Computed values

PBEsol ΔSCF on r²SCAN+rVV10 geometries gives a surface Rh atom (bonded to 9 Rh, and to C of the adsorbate; 0.1 Å above the adsorbate-free surface's top heavy atom; one of 2 alike) beside reacted CH2 (split into CH (on Rh) and H (on Rh)) on Rh(111) (clean surface) (adsorbate coverage of 1.01 per nm²) (remark: other products may be lower) a Rh 3d5/2 BE (vs. EF, one-point calibration to experiment) of 307.07 eV and a Rh 3d5/2 core-level shift with respect to the substrate line of -0.14 eV.